Calculated properties

Q: What does DFT-HSE06 give for a neutral Ga-on-Ag antisite (Ga<sub>Ag</sub>) (site 2 of 4) in tetragonal Sr<sub>2</sub>Ag<sub>5</sub>Ga<sub>3</sub> (P-4m2) (simulation box of 30 atoms)?
A: The electronic density of states near the Fermi level (within about 0.4 eV) is 0.331 states/eV per atom.

Q: What does DFT-r2SCAN give for the (101) surface of Zr5Ti4Ir4 (I4/m) (7.9 Å film)?
A: The E<sub>vac</sub> − E<sub>F</sub> is 3.6 eV.

Task: estimate the DFT-HSE06 result for the (100) surface of LaSnSe (I4/mmm) (4.2 Å film).
Answer: computed band gap 0.0 eV

Task: estimate the SCAN result for a neutral Xe interstitial in Yb2Sn (P63/mmc) (36-atom cell, Sn-rich) (remark: doubtful: it includes the strain energy of another functional's geometry).
Answer: energy of formation 4.4 eV

Q: What does DFT-PBEsol give for a Ge dopant on an Al site (Ge<sub>Al</sub>) in cubic Sc<sub>3</sub>AlO (Pm-3m) (substituted fraction x = 1/8)?
A: The electronic density of states near the Fermi level (within about 0.4 eV) is 0.659 states/eV per atom.

Q: What does r²SCAN+rVV10 give for the tetragonal ScZrGe(001) surface (P4/nmm) (15.0-Å-thick slab)?
A: The E<sub>vac</sub> − E<sub>F</sub> is 3.2 eV.

Task: estimate the DFT-r2SCAN result for monoclinic Cd<sub>4</sub>ZnSe<sub>3</sub>S<sub>2</sub> (C2).
Answer: harmonic average of the effective mass of holes over crystal directions 0.309 m₀ and mixing energy relative to Cd<sub>4</sub>ZnS<sub>5</sub> and Cd<sub>4</sub>ZnSe<sub>5</sub> in the I-4 structure 3.244 meV per atom

Task: estimate the vdW-DF-cx result for the Heusler ScAu<sub>2</sub>Al(110) surface (4.6-Å-thick slab).
Answer: E<sub>vac</sub> − E<sub>F</sub> 3.8 eV

Q: What does DFT-r2SCAN give for a (100) surface slab of Hf<sub>2</sub>TaSi<sub>2</sub> (thickness ≈ 14 Å, indices referred to the ordered cell, Zr substituted for the outermost Hf)?
A: The E<sub>vac</sub> − E<sub>F</sub> is 3.7 eV.

Task: estimate the EV93 result for the monoclinic ScHf<sub>5</sub>C<sub>6</sub>(010) surface (C2/m) (4.9-Å-thick slab).
Answer: electronic density of states near the Fermi level (within about 0.2 eV) 0.504 states/eV per atom

Q: What does DFT-PBEsol give for Pt substituting for Rh in FeIr9Rh2 (P4/mmm) (1 in 8)?
A: The electronic density of states near the Fermi level (within about 0.4 eV) is 1.107 states/eV per atom, the spin polarization near E<sub>F</sub> is 6.99 %, the net μ<sub>spin</sub> per cell is 7.976 μ_B and the maximum local spin moment is 2.146 μ_B.

Q: What does WC give for cubic MnCo<sub>2</sub>Sn (Fm-3m)?
A: The electronic density of states near the Fermi level (within about 0.4 eV) is 0.467 states/eV per atom, the spin polarization near E<sub>F</sub> is 48.36 % and the maximum local spin moment is 3.175 μ_B.
In experiments on it, the ordered moment is 4 μB (L2_1, for Mn).

Q: What does rev-vdW-DF2 give for an atomically thin sheet of rhombohedral BaPbI (R-3m) (2-layer stack)?
A: The cleaving energy is 0.2 J/m^2.

Q: What does DFT-r2SCAN give for a neutral vacancy on the Sb sublattice (V<sub>Sb</sub>) in tetragonal Ba<sub>7</sub>BiSb<sub>2</sub>O<sub>2</sub> (I4/mmm) (simulation box of 24 atoms) (remark: doubtful)?
A: The electronic density of states near the Fermi level (within about 0.4 eV) is 0.557 states/eV per atom.

Q: What does PBEsol+DMFT give for Ba2Nb5O9 (P4/mmm)?
A: The largest local d moment surviving at long times in the paramagnet is 0.154 μ_B and the largest equal-time local magnetic moment of any d shell is 1.551 μ_B.

Q: What does DFT-HSE06 give for a Be dopant on a Ge site (Be<sub>Ge</sub>) in tetragonal MgGeP<sub>2</sub> (magnesium germanium diphosphide) (I-42d) (substituted fraction x = 1/8)?
A: The computed largest eigenvalue gap in the neighborhood of the Fermi level is 2.038 eV and the computed E<sub>LUMO</sub> − E<sub>HOMO</sub> is 0.000 eV.
Measurements on undoped MgGeP2 (sphalerite, F-43m) find a band gap of 2.0 eV.

Q: What does r²SCAN+rVV10 give for Sb2S3 (P21/m)?
A: The computed band gap is 1.1 eV.
As measured, Sb2S3 (orthorhombic, Pnma) has a band gap of 1.7 eV (300 K).

Task: estimate the PET-MAD-S 1.6 (machine-learned potential) result for tetragonal TaWMoSi<sub>6</sub> (I4mm).
Answer: G<sub>VRH</sub> 165.4 GPa, E<sub>Hill</sub> 382.0 GPa, elastic modulus C<sub>11</sub> 330.5 GPa, elastic modulus C<sub>12</sub> 111.1 GPa, elastic modulus C<sub>13</sub> 79.13 GPa and elastic modulus C<sub>33</sub> 471.1 GPa

Q: What does SevenNet-l3i5 (machine-learned potential) give for monoclinic MnRuRh<sub>2</sub>Ga<sub>2</sub> (Cm)?
A: The average volume per atom is 14 Å^3/atom.

Q: What does MACE-MPA-0 (machine-learned potential) give for cubic Ba<sub>2</sub>LaRhO<sub>6</sub> (Fm-3m)?
A: The frequency of the lowest Γ-point optical mode (negative values denote imaginary frequencies) is -88.54 1/cm.

Q: What does DFT-PBEsol give for Mn substituting for Cu (site 2 of 4) in Cu3In2GaSe6 (C2) (1 in 6) (remark: doubtful: the moment doesn't fit the electron count, so bands are partly filled on this k-mesh)?
A: The computed E<sub>LUMO</sub> − E<sub>HOMO</sub> is 0.000 eV.

Task: estimate the HSEsol result for the cubic MgZrZn<sub>2</sub>(110) surface (Fm-3m) (20.7-Å-thick slab).
Answer: electronic density of states near the Fermi level (within about 0.2 eV) 0.323 states/eV per atom

Q: What does DFT-PBEsol give for a (10-10) surface slab of Ti<sub>2</sub>Ge (thickness of about 12 Å, with substitution of the outermost Ti by Ni)?
A: The mean nearest-neighbor separation is 2.503 Å, the geometric thickness (center to center of the outermost atoms) is 10.24 Å and the nearest-neighbour distance from a substitution site to the rest of the slab is 2.259 Å.

Task: estimate the MACE-MPA-0 (machine-learned potential) result for an As dopant on a Ge site (As<sub>Ge</sub>) (site 2 of 2) in tetragonal BaCaRh<sub>2</sub>Ge<sub>2</sub> (P4mm) (substituted fraction x = 1/8) (remark: doubtful: it relaxed to a cell whose proportions differ from the given one's by over 8%).
Answer: substitution energy E<sub>sub</sub> -0.3 eV